| Formula | Symmetry | System | Method | Remark | Theoretical E_g [eV] |
|---|---|---|---|---|---|
| Cs2NaLi2Br5 | P-1 | - | r²SCAN | - | 4.85 |
| HgZrMg | P4/nmm, #129 | - | rSCAN | - | 0.00 |
| CIP | Pmmn, #59 | - | HSE06+D3 | - | 3.62 |
| TiZn2Ag4GeTe8 | C2, #5 | - | LC-ωPBE | - | 5.77 |
| TaZrSrBaO6 | P4/nmm, #129 | - | HSE06 | - | 0.00 |
| Na2Li2CaBi2 | R-3m | - | HSE06 | - | 0.89 |
| VSr2GeO6 | Fm-3m, #225 | under +2.25% shear between [001] and [110] | PBEsol | doubtful: the cells may differ in a second way, such as a distortion that only some of them made, so their differences needn't come from the stated change | 0.00 |
| TaTi2S2Se4 | P3m1, #156 | - | OFR2 | - | 0.00 |
| Pd6AlBi | Amm2 | - | HSE06 | - | 0.00 |
| Al2Ta5Ti | P-4m2, #115 | in the unit cell of TiMo5Al2 | HSE06 | - | 0.00 |
| AlCdCoRh | F-43m, #216 | - | PBEsol | - | 0.00 |
| FeN3O3Br | P63mc | - | EV93 | - | 1.44 |
| TiPb2O4 | I4/mmm, #139 | under 12 GPa | GW (G₀W₀@PBEsol) | - | 2.13 |
| Ti3Co3NiPtAl2 | Cm | -2.4% uniaxial strain along [010] | r²SCAN | - | 0.00 |
| MgY2S3 | P-3m1 | - | HSE03 | - | 0.00 |
| AuAgGeO2 | C2/c, #15 | in the unit cell of AgAuSnO2 | mBJ | - | 1.78 |